CHCHCHCCHCO/Ir(111) by RPBE//rev-vdW-DF2 (remark: the same calculation in rev-vdW-DF2 missed its lab check) → formation energy E$_f$ with respect to gaseous CH$_4$, H$_2$O and H$_2$ 8.18 eV